Calculated properties

[DFT (r2SCAN)] S substituting for Mo at the tetragonal MoSi2(110)/Ta-terminated WC-type TaN(0001) coincidence interface, solute on an Mo site, 0.5 Å from the interface, 0.71 nm²/solute, 4:9 matched surface cells, rotated 0.1°, TaN strained by 2.8%/2.5% (remark: not checked against measurements; an idealized interface, with no sites tried inside the TaN): segregation energy E_seg (zero: solute substituting in bulk MoSi2, negative: bound) = -2.26 eV
[HSE06-D3(BJ)//r²SCAN+rVV10] amorphous Si3N4 surface with 4.3 NH2 nm⁻² and 4.3 NH nm⁻², reaction CHO2* + H2 → HCOOH + H* at a full inhibitor layer of HCOOH (bound by HCOOH + NH2* → CHO2* + NH3; 4.3 per nm²), A = 1.16 nm² per cell (remark: r2SCAN+rVV10 missed its lab check on layers' densities and losses; its edge-sharing tetrahedra may be unusually reactive; one patch of a glass that a learned potential made; the slab has a lower form): transition-state energy relative to the adsorbed state = 1.99 eV, transition-state level, with the zero of energy at the separated reactants = 1.87 eV, reaction energy from the separated reactants to the adsorbed products = 0.74 eV, ΔE_rxn (separated reactants → separated products) = 0.92 eV, gaseous product desorption energy = 0.18 eV